First-principles data

cubic indium oxide, O$_{i}$-H$_{i}$, total spin moment of 0 μB in the +1 charge state and 1 μB in the 0 charge state, with a metastable structure in the +1 charge state | HISS (remark: a lower electronic state was found; one charge is never the lowest (negative U); one vibration describes it poorly; the host also self-traps holes; from an extrapolated curve; such barriers missed their lab check, and real ones can be far lower) | Marcus hole-capture barrier, q = 0 0.20 eV
bixbyite yttrium oxide, point defect Cu$_{Y}$, Y site in a shell of 6 O, mean radius 2.28 Å, charge states 0 and -1 with net moments of 2 μB and 1 μB respectively, the -1 state being metastable | HSE06 (remark: such barriers missed their lab check, and real ones can be far lower) | Marcus electron-capture barrier, q = 0 1.88 eV
diamond cubic Si in Fd-3m, Au on Si's site next to interstitial C, net spin 1 μB at charge 0 and 0 μB at charge -1 | HSE06 (remark: the spin is unsure; the same atoms are lower as another defect; may be a broken-symmetry spin state; other motions may carry the capture; such barriers missed their lab check, and real ones can be far lower) | Marcus hole-capture barrier, q = -1 0.65 eV
wurtzite aluminum nitride in P6$_3$mc, point defect Mn$_{Al}$, spin magnetic moments of 3 and 4 μB in charge states +1 and 0, respectively | HISS (remark: such barriers missed their lab check, and real ones can be far lower) | Marcus hole-capture barrier, q = 0 0.11 eV
cubic gallium phosphide, point defect Ta$_{Ga}$, spin magnetic moments of 1 and 2 μB in charge states +1 and 0, respectively | DD-r2SCAN (remark: such barriers missed their lab check, and real ones can be far lower) | Marcus hole-capture barrier, q = 0 0.98 eV
C in Fd-3m, Au on C's site, net spin 1 μB at charge +2 and 2 μB at charge +1 | HISS (remark: the spin is unsure; such barriers missed their lab check, and real ones can be far lower) | Marcus hole-capture barrier, q = +1 0.34 eV
periclase (magnesium oxide), point defect Au$_{Mg}$, spin magnetic moments of 2 and 1 μB in charge states +1 and 0, respectively | r²SCAN (remark: the spin is unsure; the carrier changes its orbital on the way; such barriers missed their lab check, and real ones can be far lower) | Marcus electron-capture barrier, q = +1 1.46 eV | classical barrier for hole capture at charge state 0 (configuration-coordinate diagram) 0.11 eV | Marcus hole-capture barrier, q = 0 0.08 eV
beta-gallium oxide, H$_{i}$-Ca$_{Ga}$, Ga sublattice position coordinated by 6 O atoms, mean separation 2.00 Å, total spin magnetization 1 μB (charge state +1), 0 μB (charge state 0) | DD-r2SCAN (remark: the carrier changes its orbital on the way; the host also self-traps holes; such barriers missed their lab check, and real ones can be far lower) | Marcus hole-capture barrier, q = 0 0.00 eV
baddeleyite-type hafnium oxide, v$_{O}$-W$_{Hf}$, O site in a shell of 3 Hf, mean radius 2.08 Å, charge states 0 and -1 with net moments of 2 μB and 3 μB respectively, the 0 state being metastable | r²SCAN (remark: such barriers missed their lab check, and real ones can be far lower) | Marcus electron-capture barrier, q = 0 0.00 eV
α-quartz silica, Li$_{i}$-Zr$_{Si}$, spin magnetic moments of 0 and 1 μB in charge states +1 and 0, respectively | HISS (remark: such barriers missed their lab check, and real ones can be far lower) | Marcus electron-capture barrier, q = +1 0.14 eV
α-alumina in R$\bar{3}$c, point defect Zr$_{Al}$, spin magnetic moments of 0 and 1 μB in charge states +1 and 0, respectively | HISS (remark: the carrier changes its orbital on the way; such barriers missed their lab check, and real ones can be far lower) | Marcus electron-capture barrier, q = +1 0.46 eV
hexagonal La2O3 in P-3m1, C on O's site, net spin 1 μB at charge +5 and 0 μB at charge +4, in a metastable form at charge +5 | DD-r2SCAN (remark: it has rearranged away from the named sites; one charge is never the lowest (negative U); an unsure charge correction; such barriers missed their lab check, and real ones can be far lower) | Marcus electron-capture barrier, q = +5 1.96 eV
zinc-blende ZnS, point defect S$_{Zn}$, spin magnetic moments of 0 and 1 μB in charge states 0 and -1, respectively | HSE06 (remark: the carrier changes its orbital on the way; one vibration describes it poorly; such barriers missed their lab check, and real ones can be far lower) | Marcus electron-capture barrier, q = 0 0.02 eV | Marcus hole-capture barrier, q = -1 0.18 eV
zinc-blende Si$_{0.5}$Ge$_{0.5}$, v$_{Ge}$-Ga$_{Si}$, alloy with ordered site occupancy, spin-only moment 0 μ_B at charge state +1, 1 μ_B at charge state 0 | r²SCAN (remark: the same atoms are lower as another defect; one charge would lose its carrier to a band; such barriers missed their lab check, and real ones can be far lower) | Marcus electron-capture barrier, q = +1 2.18 eV | classical barrier for hole capture at charge state 0 (configuration-coordinate diagram) 0.04 eV | Marcus hole-capture barrier, q = 0 0.04 eV
ordered Hf$_{0.5}$Zr$_{0.5}$O$_2$ in Pc, H$_{i}$-W$_{Hf}$, total spin moment of 1 μB in the 0 charge state and 2 μB in the -1 charge state, with a metastable structure in the -1 charge state | HISS (remark: the carrier changes its orbital on the way; one vibration describes it poorly; the host also self-traps holes; such barriers missed their lab check, and real ones can be far lower) | Marcus hole-capture barrier, q = -1 1.47 eV